DFT results

Formula, Symmetry, Case, Functional, Remark, Result, experiment
tetragonal Ti4N3, "I4/mmm, no. 139", -, DFT-PBEsol, -, stiffness matrix element C33 459.4 GPa; stiffness matrix element C44 143.2 GPa; ν_VRH 0.275, -
hexagonal Ba3AlN3, "P6_3/m, no. 176", "neutral vacant Al site, 42-atom cell", DFT-r2SCAN, -, mean radial shift ⟨Δr⟩ of the defect's first neighbours (negative if inward) 0.634 Å; maximum host-atom displacement Δr_max 0.661 Å, -
rhombohedral Ta2V3Co, "R-3m, no. 166", "Ti on the vanadium site, 1 in 12", r²SCAN+rVV10, -, substitution energy E_sub 0.21 eV, -
beta-KP2BiSe6, -, "Ge on the Bi site, 1 in 4", r²SCAN+rVV10, doubtful: it includes the strain energy of another functional's geometry, substitution energy E_sub 1.68 eV, -
orthorhombic ZrAuInSn, "Pmmm, no. 47", "neutral vacant Zr site, 32-atom cell", DFT-r2SCAN, -, mean density of states in a window of roughly ±0.4 eV centred on EF 0.393 states/eV per atom, -
HgBi2, P-3m1, "(10-11) surface, 9.4 Å film", DFT-r2SCAN, -, E_surf 0.31 J/m², -
monoclinic HfSnSe2Te2(100) surface, "C2/m, no. 12", 12.4 Å film, DFT-r2SCAN, doubtful: it includes the strain energy of another functional's geometry, E_surf -0.04 J/m², -
cubic NbCoNiAl, "F-43m, no. 216", "neutral Al-on-Ni antisite defect, 32-atom cell, from the pure elements", DFT-r2SCAN, doubtful, formation energy 0.78 eV, -
tetragonal Sr2Pd5P2, "P4/mmm, no. 123", "La on the Sr site (16-fold site), 1 in 8", PET-OMat-S (machine-learned potential), -, substitution energy E_sub -1.04 eV, -
rhombohedral CdInSbTe, "R3m, no. 160", -, HISS+SOC, -, calculated maximum bandgap in the neighbourhood of the Fermi energy 0.837 eV; calculated highest occupied to lowest unoccupied eigenvalue gap 0.837 eV, -
trigonal Zr3RhGa5, "P31m, no. 157", "neutral Ga-on-Zr antisite defect, 27-atom cell", DFT-r2SCAN, -, mean radial shift ⟨Δr⟩ of the defect's first neighbours (negative if inward) -0.015 Å; maximum host-atom displacement Δr_max 0.179 Å, -
Ba4CuAu2Zn, Cm, -, DFT (LDA), doubtful: it includes the strain energy of another functional's geometry, ΔHf -0.38 eV/atom, -
PtAu4Ag4, I4/mmm, "(100) surface, 8.5 Å film", SOGGA, -, mean density of states in a window of roughly ±0.2 eV centred on EF 0.306 states/eV per atom, -
LaSc2Ga4, Immm, "(100) surface, 8.1 Å film", r²SCAN+SOC, -, work function 3.72 eV, -
tetragonal Fe14CoNi, "I4/mmm, no. 139", -, SevenNet-0 (machine-learned potential), -, ΔHf -0.05 eV/atom, -
ferroelectric LiTaO3, -, -, DFT (LDA), -, bulk modulus B 140 GPa, "bulk modulus = 126.36 GPa (trigonal, 298 K, Hill average of measured adiabatic single-crystal elastic constants)"
Cr2B, -, "(010) film, about 7 Å thick, with Mn for the outermost Cr", DFT-PBEsol, doubtful, average distance from each atom to its closest neighbor 2.065 Å; distance between the outermost atomic planes 6.400 Å; distance from a substituted site to the nearest host atom in the film 2.174 Å, -
trigonal NbCoTe2, "P3m1, no. 156", -, TM, -, orientationally averaged effective hole mass (harmonic average) 2.401 m_0, -
trigonal LaAgCdP2, "P3m1, no. 156", "neutral vacant Cd site, 45-atom cell, from the pure elements", PET-OMat-S+D3(BJ) (machine-learned potential), -, formation energy 1.85 eV, -
WTe2, -, "Se substituting for Te in a sheet, 7.14% Se", DFT-HSE06, doubtful, electron affinity 3.49 eV, -
tetragonal Fe4Co4Ni5, "I4/m, no. 87", "neutral vacant Ni site (next to 4 Fe and 8 Ni), 26-atom cell, from the pure elements", DFT-r2SCAN, -, formation energy 1.90 eV, -
PtSe2Br2, -, 2D slab, DFT (LDA), -, electron affinity 5.41 eV, -
TaTe4I, P-1, "sheet, 2 layers", HSE06+D3, -, calculated bandgap energy 0.90 eV, -
monoclinic CoTi2S4(100) surface, "C2/m, no. 12", 5.5 Å film, DFT-PBEsol, -, E_surf 2.62 J/m², -
hexagonal Mg3RuPd2Sn3, "P-62m, no. 189", "Bi on the Sn site, 1 in 9", optB88-vdW, -, mean density of states in a window of roughly ±0.4 eV centred on EF 0.404 states/eV per atom, -
trigonal SiC, "P3m1, no. 156", "Na on the Si site (site 3 of 5), 1 in 35", DFT-r2SCAN, -, cell spin magnetic moment 3 Bohr magnetons; maximum local spin moment 0.394 Bohr magnetons, -
tetragonal Cs2TeI4, "I4/mmm, no. 139", -, DFT-HSE06, -, calculated maximum bandgap in the neighbourhood of the Fermi energy 2.425 eV; calculated highest occupied to lowest unoccupied eigenvalue gap 2.425 eV, -
cubic Mg7Au, "Fm-3m, no. 225", "neutral O interstitial, 64-atom cell, Au-rich", r²SCAN+D3(BJ)-ATM, doubtful, formation energy -5.03 eV, -
cubic NbMnFeAl(110) surface, "F-43m, no. 216", 6.2 Å film, TASK, -, mean density of states in a window of roughly ±0.2 eV centred on EF 0.592 states/eV per atom; spin polarisation of the electronic states near the Fermi level -33.85 %; maximum local spin moment 3.666 Bohr magnetons, -
tetragonal TaPt2, "I4/mmm, no. 139", -, PET-MAD-S 1.6 (machine-learned potential), -, stiffness matrix element C44 92.64 GPa; ν_VRH 0.387, -
trigonal Ba3MnSn2O9, "P-3m1, no. 164", "neutral Mn-on-Sn antisite defect, 30-atom cell", DFT-r2SCAN, -, calculated maximum bandgap in the neighbourhood of the Fermi energy 0.257 eV; calculated highest occupied to lowest unoccupied eigenvalue gap 0.257 eV, -
orthorhombic GaBP2, "Cmmm, no. 65", -, DFT-r2SCAN, -, vL (polycrystal) 7.566 km s⁻¹; transverse sound velocity vt of the polycrystalline aggregate 4.488 km s⁻¹; elastic Debye temperature θD 580.7 K, -